Calculated properties

At the r2SCAN meta-GGA level, Dy7Ir2Te2 (space group No. 44) shows a V_zz at the Ir nucleus of 26.1 ×10²¹ V/m², an Ir-site field-gradient asymmetry parameter of 0.48, a magnitude of C_Q(Ir) of 515 MHz and a highest Ir NQR frequency of 267 MHz.

According to r2SCAN meta-GGA, the 197Au Mössbauer effect in Ba6PdPtAu (space group No. 163) has a ΔE_Q(Au) of -0.14 mm/s, a V_zz at the Au nucleus of -1.29 ×10²¹ V/m² and an Au-site field-gradient asymmetry parameter of 0.00.

According to r²SCAN + SOC, YInVCl6 (space group No. 163) has a magnetocrystalline energy of -0.017 meV per magnetic atom.

According to r²SCAN+rVV10 with HSE06 band edges, a Bi2SiO5(100)/WO3(001) heterostructure (remark: this method missed its lab check) has a conduction-band edge of Bi2SiO5 above that of WO3 of 2.22 eV.

At the r2SCAN meta-GGA level, Sr2IrAl2 (space group No. 166) shows a magnitude of C_Q(Ir) of 258 MHz and a highest Ir NQR frequency of 129 MHz.

According to r2SCAN meta-GGA, Y4RhGa (space group C2/c) has a V_zz at the Rh nucleus of 13.2 ×10²¹ V/m², a Rh-site field-gradient asymmetry parameter of 0.35, a V_zz at the Ga nucleus of 7.15 ×10²¹ V/m², a Ga-site field-gradient asymmetry parameter of 0.13, a magnitude of C_Q(Ga) of 29.6 MHz and a highest Ga NQR frequency of 14.8 MHz.

At the r2SCAN meta-GGA level, BaIrIn5 (space group No. 123) shows a magnitude of C_Q(Ir) of 31.4 MHz and a highest Ir NQR frequency of 15.7 MHz.

According to r²SCAN + SOC, cementite-type Co3C has a MAE per unit volume of 0.71 MJ/m³, a magnetocrystalline energy of 0.053 meV per magnetic atom, a μ₀H_a of 1.4 T, a hardness parameter κ of 0.74 and a theoretical maximum energy product of 322 kJ/m³.

According to r2SCAN meta-GGA, Sr4Pt2Cu (space group R-3m) has a V_zz at the Pt nucleus of -1.87 ×10²¹ V/m² and a Pt-site field-gradient asymmetry parameter of 0.00.

According to r2SCAN meta-GGA, MgMo2O7 (space group No. 14) (at 300 K) has a phononic part of the thermal conductivity for heat flow along the crystallographic a axis of 1.8 W/m-K, a phonon thermal conductivity along b of 1.8 W/m-K and a lattice thermal conductivity along [001] of 1.0 W/m-K.

At the r²SCAN with HSE06 band edges level, a substitutional Nb impurity at the Ti site in Mg4TiN4 (space group No. 2) (in the growth that favours it most) (remark: further charges may be stable) shows a formation energy with the Fermi level at midgap of -0.61 eV.

At the r²SCAN + SOC level, FeIn2SbO7 (space group No. 74) shows a MAE per unit volume of 0.20 MJ/m³ and a magnetocrystalline energy of 0.16 meV per magnetic atom.

According to r2SCAN meta-GGA, CoSn (space group P6/mmm) has a free-carrier plasma frequency of 2.75 eV, a root-mean-square Fermi velocity of 3.15 ×10⁵ m/s, a product of resistivity and mean free path of 23.4 ×10⁻¹⁶ Ω m², a ħω_p,min of 2.49 eV, a plasma frequency along the direction where it is highest of 3.21 eV and an electrical resistivity times electron mean free path (ρ·λ) for transport along the best axis of 19.4 ×10⁻¹⁶ Ω m².

At the r²SCAN+rVV10 level, Bi2Te3 on BiTeCl (remark: unreliable, as it has next to no gap) shows a dipole-induced potential step at the interface of -0.048 eV.

According to r²SCAN+U+rVV10, HgWCl6 (space group No. 12) has a V_zz at the Hg nucleus of 37.5 ×10²¹ V/m², a Hg-site field-gradient asymmetry parameter of 0.45, a magnitude of C_Q(Hg) of 351 MHz, a highest Hg NQR frequency of 181 MHz and a W-site field-gradient asymmetry parameter of 0.00.

At the r²SCAN+rVV10 level, HgNpGeI6 (space group No. 149) shows a V_zz at the Hg nucleus of -2.36 ×10²¹ V/m², a Hg-site field-gradient asymmetry parameter of 0.01, a magnitude of C_Q(Hg) of 22.0 MHz and a highest Hg NQR frequency of 11.0 MHz.

At the r²SCAN + SOC level, MoMn2SnN (space group P4/mmm) shows a Mn orbital moment for magnetization along the c axis of 0.023 μ_B and a Mn orbital magnetic moment (spin quantization axis along a) of 0.032 μ_B.

According to r2SCAN meta-GGA, CaFeO3 (space group No. 167) has a Curie–Weiss θ of 643 K.

According to r²SCAN + SOC, Zr4CoGe (space group No. 124) has a MAE per unit volume of -0.76 MJ/m³ and a magnetocrystalline energy of -0.55 meV per magnetic atom.

According to HSE06 hybrid DFT, Cs6PaO6 (space group No. 148) has a calculated bandgap energy of 0.5 eV.

According to r²SCAN+U, WOF3 (space group No. 19) has a one-dimensional rms displacement of W atoms at 0 K of 0.030 angstrom, a one-dimensional rms displacement of O atoms at 0 K of 0.058 angstrom and a one-dimensional rms displacement of F atoms at 0 K of 0.065 angstrom.

At the r²SCAN+rVV10 shifted to the HSE06 gap level, Ca3SnTe4 (space group No. 123) shows a n(589 nm) of 2.37.

At the r²SCAN + SOC level, CoMn2Te4 (space group No. 12) shows a magnetocrystalline energy of 1.8 meV per magnetic atom.

At the r²SCAN + SOC level, YMgFe (space group No. 12) shows a MAE per unit volume of 0.071 MJ/m³, a magnetocrystalline energy of 0.030 meV per magnetic atom, a μ₀H_a of 0.52 T, a hardness parameter κ of 0.88 and a theoretical maximum energy product of 23 kJ/m³.

At the r²SCAN+rVV10 with HSE06 band edges level, a vertical MoSi2N4/PtSe2 heterostructure of monolayers (remark: this method failed a lab check: barrier for holes) shows a valence-band edge of PtSe2 above that of MoSi2N4 of 0.180 eV.

At the r²SCAN with HSE06 band edges level, a substitutional Ni impurity at the U site in Na4CdU3N8 (space group No. 166) shows a (+1/0) charge transition level above the VBM of 0.79 eV and a (+1/0) charge transition level below the CBM of 1.48 eV.

According to r²SCAN with HSE06 band edges, a substitutional N impurity at the O site in CaSnO3 (space group No. 62) (site 8d at 0.2 0.55 0.7, in the growth that favours it most) has a formation energy in the +2 charge state with the Fermi level at the valence band maximum of 0.20 eV.

According to r2SCAN meta-GGA, Tl2FePd3S6 (space group No. 164) has a Curie–Weiss θ of -6.7 K.

At the r2SCAN meta-GGA level, Sc6AtO12 (space group R-3) shows an electron density-of-states effective mass of 18 mₑ, a N_c at 300 K of 1.9e+21 cm⁻³, a CB1–CB2 separation within the CBM spin channel of 2.85 eV, a hole DOS mass m_dh of 23 mₑ, a VB effective density of states at 300 K of 2.8e+21 cm⁻³ and an energy separation to the next valence band of the same spin of 0.82 eV.

According to r²SCAN+U+rVV10, TlVF2 (space group No. 166) has a daylight transmission at 10 nm thickness of 55 %.

According to r²SCAN+U, EuTiF6 (space group No. 225) has a Curie temperature T_C of 8.9 K, a mean-field critical temperature of 11 K, a Curie–Weiss θ of 11 K, a bandwidth of the spin-wave dispersion of 0.95 meV and a magnon stiffness of 5.7 meV Å².

At the r2SCAN meta-GGA level, LiSrPO4 (space group No. 169) shows a √⟨u_c²⟩ of Li at 298 K of 0.117 angstrom, a Li RMS displacement ⊥ c at 298 K of 0.103 angstrom, a √⟨u_c²⟩ of Sr at 298 K of 0.081 angstrom, a Sr RMS displacement ⊥ c at 298 K of 0.096 angstrom, a √⟨u_c²⟩ of P at 298 K of 0.073 angstrom and a P RMS displacement ⊥ c at 298 K of 0.074 angstrom.